Calculated properties

r2SCAN predicts that Ir2Rh3V4 (C2/m, no. 12) has a computed band gap with spin-orbit coupling of 0.00 eV.

r2SCAN+rVV10 predicts that C12H8Ag2FeN8 (C2/c) has a bulk over shear modulus of 2.56, a longitudinal sound speed of 4.23 km/s, a transverse sound speed of 2.14 km/s, a mean sound speed of 2.40 km/s, a Debye temperature of 319 K and a minimum lattice thermal conductivity of 0.94 W/(m K).

r2SCAN predicts that ReErSr2O6 (Fm-3m, no. 225) has an interband ε2 (3 eV) of 0.01 and an interband ε2 (5 eV) of 4.9.

r2SCAN+rVV10 predicts that C4H2Ag2O4 (P21/c, no. 14) has an elastic constant (C44) of 13.5 GPa, an elastic constant (C55) of 15.6 GPa, an elastic constant (C66) of 16.3 GPa, an elastic constant (C15) of 6.7 GPa, an elastic constant (C25) of 0.8 GPa and an elastic constant (C35) of 5.2 GPa.